First-principles data

At the PET-OMat-S (machine-learned potential) level, Zr6AgP2 [P-62m, No. 189] shows a C44 of 58.25 GPa, a Poisson's ratio (Hill) of 0.332, a longitudinal acoustic velocity (polycrystalline average) of 5.244 km/s, a polycrystalline transverse sound velocity of 2.630 km/s and an elastic Debye temperature θD of 325.0 K.
According to rev-vdW-DF2, ordered Hg0.25Cd0.75S0.25Te0.75 [R3m, No. 160] has a formation energy of -0.36 eV/atom.
At the DFT-HSE06 level, K4IBrCl2F4 [Amm2, No. 38] shows a calculated bandgap of 3.21 eV.
At the GW (G0W0 from r2SCAN) level, SnSc2Se4 [R-3m, No. 166] shows a calculated bandgap of 1.48 eV.
At the PBEsol+DMFT level, stannite Cu2MnSnSe4 [I-42m] (+1% biaxial strain in the (001) plane) shows a maximum PM-phase persistent d-shell moment of 4.488 μ_B and a highest instantaneous on-site magnetic moment of the d electrons of 4.532 μ_B.
According to DFT-HSE06, ordered In0.5Ga0.5P0.5Sb0.5 [Pmm2, No. 25] (+3% uniaxial strain along [100], other dimensions held) has a calculated smallest valence-to-conduction band gap at the same k-point of 0.511 eV, a strain energy per atom of 7.876 meV atom⁻¹ and a σ_uniaxial (tensile > 0) of 3.022 GPa.
According to DFT-r2SCAN, HfZrLi2 [P4mm] (on the lattice of HfZrAg2) has a calculated bandgap of 0.00 eV.
According to DFT-r2SCAN, Ga3AlNAs3 [Pm, No. 6] (+1% biaxial strain in the (001) plane, other dimensions held) has a softest optical mode frequency at q = 0 (negative if unstable) of 60.69 1/cm.